{"formula": "HfZr3N2 (hafnium zirconium nitride)", "sg": "Cmmm, #65", "case": "Mo_Hf, site fraction 1/4", "xc": "PET-OMat-S (machine-learned potential)", "substitution energy E_sub [eV]": 1.44}